CH₂CCHC(CH₂)O* dissociation into CH₂C(O)CHCCH* + H* on ScSi(010) (Sc/Si termination, c < a < b setting)
functional: optB88-vdW//rev-vdW-DF2
remark: the same calculation in rev-vdW-DF2 missed its lab check
activation barrier from the adsorbed reactant: 1.20 eV

SiF₃CH₃ on the Si-terminated (111) surface of CoSi₂
functional: RPBE//rev-vdW-DF2
remark: the same calculation in rev-vdW-DF2 missed its lab check
adsorption energy (negative if bound): 0.11 eV
formation energy (against CH4(g), SiH4(g), HF(g) and H2(g)): -3.26 eV

the gas-phase protolysis IrF6 + HCOOH → Ir(HCOO)F5 + HF
functional: ωB97M-V//ωB97X-D3(BJ)
remark: this method missed its lab check on transition metals' reaction enthalpies; strong spin-orbit coupling is left out
reaction enthalpy at 298 K: 30.7 kJ/mol
Gibbs energy of reaction at 100 °C and 1 bar: 31.9 kJ/mol
Gibbs energy of reaction at 200 °C and 1 bar: 32.1 kJ/mol
Gibbs energy of reaction at 300 °C and 1 bar: 32.2 kJ/mol
Gibbs energy of reaction at 400 °C and 1 bar: 32.1 kJ/mol

palladium–tantalum neutral-atom pair in isolation, lowest-lying electronic state obtained
functional: scalar-relativistic r2SCAN
energy of the next electron configuration found above the lowest (0.9 Å apart): 0.65 eV
energy of the next electron configuration found above the lowest (1 Å apart): 0.48 eV
energy of the next electron configuration found above the lowest (1.1 Å apart): 0.17 eV
energy of the next electron configuration found above the lowest (1.2 Å apart): 0.03 eV
energy of the next electron configuration found above the lowest (1.3 Å apart): 0.28 eV
energy of the next electron configuration found above the lowest (1.4 Å apart): 0.55 eV

amorphous Si₃N₄ surface with 4.3 NH₂ nm⁻² and 4.3 NH nm⁻², reaction N-H* + EtI → N-C2H5* + HI (EtI = iodoethane), lateral cell area: 1.16 nm²
functional: HSE06-D3(BJ)//r2SCAN+rVV10
remark: r2SCAN+rVV10 missed its lab check on barriers; its edge-sharing tetrahedra may be unusually reactive; one patch of a glass that a learned potential made; the slab has a lower form
activation barrier (from the adsorbed state): 1.38 eV
transition-state energy (relative to the separated reactants): 0.67 eV

amorphous InGaZnO₄, O atom (bonded to 1 In, 2 Ga and 1 Zn; 3.36 Å from the defect) at an O vacancy holding one H (charge -1; as H on metal; the missing O was bonded to 1 In, 2 Ga and 1 Zn; nearest metals Ga at 2.0 Å, Zn at 2.0 Å, Ga at 2.2 Å, In at 2.4 Å and Zn at 3.3 Å)
functional: r²SCAN
remark: not checked against measurements; a learned potential made the glass; it may ionize in a larger cell; metals trap two of the electrons, and in HSE06 such forms are almost never as stable as charge +1; without the cell's charged background, about 0.2 eV higher per unit of positive charge; with the core hole its sign may differ
initial-state O 1s binding-energy shift (relative to its element's mean in the defect-free film): -0.41 eV
initial-state O 1s binding-energy shift (relative to the same atom without the defect): -0.15 eV

H-covered Si(001)-2×1 with unrebonded SB steps, reaction SnCl4(g) + H* → SnCl3* + HCl(g) (exchange with a surface group; the two bonds swap partners) at a surface Si atom at a step's edge, 4.73 nm² cell
functional: transition-state theory on rev-vdW-DF2//r2SCAN+rVV10
remark: not checked against measurements
log10 of the rate of crossing the barrier in s⁻¹ (from the gas at 1 Torr, per free site, 400 °C): -6.5
log10 of the rate of crossing the barrier in s⁻¹ (from the gas at 1 Torr, per free site, 600 °C): -4.4
log10 of the rate of crossing the barrier in s⁻¹ (from the gas at 1 Torr, per free site, 800 °C): -3.1
log10 of the rate of crossing the barrier in s⁻¹ (from the gas at 1 Torr, per free site, 1000 °C): -2.1
log10 of the rate constant of crossing the barrier in s⁻¹ (from the adsorbed state, 400 °C): 2.4
log10 of the rate constant of crossing the barrier in s⁻¹ (from the adsorbed state, 600 °C): 4.9

rock-salt ZrN (space group Fm-3m)
functional: optB88-vdW//rev-vdW-DF2
remark: not checked against measurements
formation energy: -1.94 eV per atom
measured: formation enthalpy = -365.3 kJ/mol (fcc metal lattice, 298 K)

surface reaction CH₂CCH* + O* ⟶ CH₂CC* + OH* on the Mo(111) slab
functional: rev-vdW-DF2
C-H distance in the transition state (breaking bond): 1.41 Å
H-O distance in the transition state (forming bond): 1.31 Å
magnitude of the transition state's imaginary frequency (rigid slab): 1526 cm-1
net Bader charge on the adsorbate in the transition state: -2.35 e
zero-point correction to the forward barrier: -0.09 eV

H-covered AlN(0001)-2×2 with N adatoms, reaction Al(CH3)3(g) + H* → Al(CH3)2* + CH4(g) (exchange with a surface group; the molecule's C atom bonds to the surface group's H atom, and the rest of the molecule stays on the surface) at a surface N adatom, 1.00 nm² cell
functional: HSE06-D3(BJ)//r2SCAN+rVV10
remark: not checked against measurements
activation barrier (from an intermediate): 1.58 eV
transition-state energy (relative to the separated reactants): -0.52 eV
reverse barrier (from an intermediate): 2.35 eV

reaction Ti(N(CH3)2)2N* → Ti(N(CH3)2)N* + N(CH3)2* on N/Ti-terminated TiN(100)
functional: rev-vdW-DF2
remark: this method missed its lab check
activation barrier from the adsorbed reactant: 1.92 eV

Al substituting for Sc at the asymmetric 35.4° grain boundary (1 -4 1)/(-11 -4 5) (Σ27) in L12 Al3Sc, energetically preferred among the arrangements tried, N_antisite/A = 1.88 nm⁻²
functional: LAK + Landauer transport
remark: the same calculation in r2SCAN missed its lab check on pure metals' clean boundaries; includes any change in the boundary's own structure
specific resistance added to the clean boundary's: -0.064 fΩ m²

gas-phase DEA reaction SiH₂ClBr + e⁻ → SiHClBr + H⁻
functional: r2SCAN-D4//ωB97X-D3(BJ)
remark: not checked against measurements
thermochemical threshold energy at 0 K: 2.95 eV

Si(001)-(2×1) with all other surface sites capped by H, reaction SiH2Cl2(g) → SiHCl2* + H* (dissociative adsorption) at the two atoms of one dimer (bare Ge and bare Ge), 2.36 nm² slab cell
functional: transition-state theory on ωB97M-V//r2SCAN+rVV10
remark: r2SCAN+rVV10 missed its lab check on barriers
log10 of the rate constant of crossing the barrier in s⁻¹ (from the adsorbed state, 800 °C): 8.8
log10 of the rate constant of crossing the barrier in s⁻¹ (from the adsorbed state, 1000 °C): 9.3

surface-fluorinated α-Al₂O₃(0001), 15.3 F nm⁻², reaction Al* + 3 F* + iPrOH(g) → Al vacancy + AlF2(OiPr)(g) + HF(g) at a top Al atom (originally bonded to 3 O and 3 F), lateral cell area of 1.37 nm²
functional: rev-vdW-DF2//r2SCAN+rVV10
remark: r2SCAN+rVV10 missed its lab check on which materials etch
overall reaction energy per atom removed: 4.46 eV

moly disilicide (space group #139), off-center substitutional H at the Mo site
functional: r²SCAN
relaxation volume (225-site supercell): 0.0 Å³
distance from the defect atom to the nearest Si atom: 1.54 Å
displacement of the H defect atom from the center of its site: 1.25 Å
Bader charge of the H defect atom: -0.68 e

titanium disilicide (space group #70), point defect Rh_{Si}, lattice parameters ordered a < b < c
functional: PBEsol + defect scattering theory
remark: not checked against measurements
residual resistivity in the dilute limit (averaged over directions): 37.8 μΩ cm per at.%

monoclinic hafnium(IV) oxide (space group #14), point defect Moᵢ, spin-polarized, total moment 0 μB at charge state +6 and 1 μB at charge state +5
functional: DD-r2SCAN
remark: an unsure charge correction
mass-weighted displacement ΔQ between the charge states (+6/+5): 2.18 amu^½ Å
largest displacement of an atom between the charge states (+6/+5): 0.10 Å

initially bare α-quartz SiO2(0001), closed by siloxane bridges, after replacing 0.7 O per nm² by 2 F each, 1.44 nm² cell
functional: r2SCAN+rVV10
highest occupied level of the slab's upper half (relative to vacuum): -9.00 eV
lowest unoccupied level of the slab's upper half (relative to vacuum): -1.62 eV

reaction RhCp(CO)2* → Rh(CO)2* + (Cp)* on Si-terminated MnP-type RhSi(011) (axes b < a < c)
functional: harmonic transition-state theory on optB88-vdW//rev-vdW-DF2
remark: the same calculation in rev-vdW-DF2 missed its lab check on barriers; the saddle is mainly another motion than the bond's breaking
log10 of the forward rate constant in s⁻¹ (200 °C): 8.7
log10 of the forward rate constant in s⁻¹ (300 °C): 9.3
log10 of the forward rate constant in s⁻¹ (400 °C): 9.7
log10 of the backward rate constant in s⁻¹ (300 °C, per site at unit coverages): -0.2
log10 of the reaction probability per collision from the gas (300 °C): 0.0

nickel monoaluminide (space group #221), V_Al–P complex
functional: r2SCAN+rVV10 on rescaled r2SCAN geometries
remark: not checked against measurements; the lone vacancy reconstructs, with one Ni atom moved from its own site to a site of Al
log10 of the vacancies per host atom needed to trap half of the P (100 °C): -73.8
log10 of the vacancies per host atom needed to trap half of the P (400 °C): -40.3
log10 of the vacancies per host atom needed to trap half of the P (800 °C): -24.8

brookite TiO2 with 3 Sn for Ti in 8 formula units, one quasi-random cell, stress-free
functional: GGA-PBEsol
remark: the same calculation in r2SCAN+rVV10 missed its lab check; these methods wrongly put other TiO2 phases below rutile; the brookite cell's phonons weren't tested
energy relative to the rutile phase: 25.5 meV per formula unit

the reaction Ir(EtCp)(cod)* + O* → Ir(cod)* + cyclo[C(CH2CH3)(O)CHCHCHCH]* on Ir(111), cod: 1,5-cyclooctadiene
functional: RPBE//rev-vdW-DF2
remark: DFT didn't follow the whole path
activation barrier from the separately adsorbed reactants: 0.96 eV

Ni monomer on W(110), adsorption only, no surface reaction
functional: r2SCAN+rVV10
remark: this method missed its lab check
binding energy against the free atom (positive if bound): 4.72 eV

amorphous In₂O₃, O atom (bonded to 3 In; 3.93 Å from the defect) at an O vacancy holding two H (charge +2; as one H on metal and a hydroxyl; the missing O was bonded to 4 In; nearest metals In at 2.1 Å, In at 2.5 Å, In at 2.8 Å, In at 2.9 Å and In at 3.5 Å)
functional: r²SCAN
remark: such values missed their lab check; a learned potential made the glass
quadrupole coupling C_Q of ¹⁷O: 4.72 MHz
field-gradient asymmetry η: 0.34

amorphous InGaZnO_x (In/Ga/Zn molar ratio 3/1/2), O atom (bonded to 3 In and 2 Zn; to 3 In and 1 Zn without the defect; 2.85 Å from the defect) at an O vacancy holding one H (charge -1; as H on metal; the missing O was bonded to 3 In and 1 Zn; nearest metals Zn at 1.7 Å, In at 2.1 Å, In at 2.4 Å, In at 2.5 Å and In at 3.5 Å)
functional: HSE06 on r2SCAN geometries
remark: such values missed their lab check; a learned potential made the glass; it may ionize in a larger cell; metals trap two of the electrons, and in HSE06 such forms are almost never as stable as charge +1
quadrupole coupling C_Q of ¹⁷O: -1.58 MHz

zinc-blende carborundum, point defect Be_{Si}, q = -1, 1 unpaired spin, defect density 1e20 cm⁻³, without phonon-carrier scattering
functional: HSE06 (partly with r2SCAN force constants) + T-matrix and Boltzmann transport
remark: the same calculation in r2SCAN missed its lab check on dopants that give free carriers; the defect's scattering is probably a little low; leaves out scattering by the defect's spin or reorientation; may not be converged in the phonon mesh; from a small supercell, whose images affect the defect strongly
lattice thermal conductivity at 200 K: 446 W/(m K)
lattice thermal conductivity at 400 K: 230 W/(m K)
lattice thermal conductivity at 600 K: 159 W/(m K)

gaseous AlClBr2⁻, doublet, anion of: dibromochloroaluminium
functional: ωB97X-D3(BJ)
harmonic wavenumber (mode 1 of 6 in ascending order): 84 cm-1
harmonic wavenumber (mode 2 of 6 in ascending order): 102 cm-1
harmonic wavenumber (mode 3 of 6 in ascending order): 150 cm-1
harmonic wavenumber (mode 4 of 6 in ascending order): 316 cm-1
harmonic wavenumber (mode 5 of 6 in ascending order): 373 cm-1
harmonic wavenumber (mode 6 of 6 in ascending order): 447 cm-1

wurtzite zinc monoxide (space group #186), Cu_{Zn}-Hᵢ, charge +1, spin 1/2, about Cs symmetry, nucleus: Cu with 3 O at 1.84 to 1.90 Å and 1 H at 1.99 Å, part of the defect and with the most spin
functional: DD-PBE0 on HSE06 geometries
remark: transition-metal guests' couplings missed their lab check; the orbital term is left out, and may be large
axial ⁶³Cu hyperfine coupling b (A∥ = a + 2b): -260 MHz

Ru(C2H5)Cp(CO)2 adsorbed on Ru(0001) precovered with 5.0 C2H5 per nm², simulation cell of 1.59 nm² in the surface plane
functional: optB88-vdW//rev-vdW-DF2
remark: the same calculation in rev-vdW-DF2 missed its lab check on clean surfaces; the layer rearranges into a higher form than its reference, and a lower one may exist; the search may have missed a lower arrangement of the layer; it binds differently on the clean surface
change in adsorption energy from the clean surface (positive if weaker): 1.28 eV

the gas-phase ion-pair formation e⁻ + SiCl2I → SiCl2⁺ + I⁻ + e⁻
functional: CCSD(T)//ωB97X-D3(BJ)
remark: not checked against measurements
thermochemical threshold energy at 0 K: 7.98 eV

superlattice built from repeated rutile TiO₂/HfO₂ (100) bilayers, 3 + 1 cation layers per period, relaxed at zero stress, P2
functional: HSE06 on r2SCAN+rVV10 geometries
remark: not checked against measurements
computed band gap: 3.71 eV